{"formula": "Na3AuTe2", "sg": "I4_132", "case": "+1.2% strain applied along the [111] axis", "xc": "HSE06", "volume [Å³ per atom]": 31.1}